interstitial C at the Σ3 (111)[1-10] symmetric tilt grain boundary in fluorite NiSi2, 1 solute atom per 0.88 nm² by RPBE (remark: not checked against measurements) => segregation energy from an interstitial site in bulk NiSi2 (negative if bound) (most stable site) -0.92 eV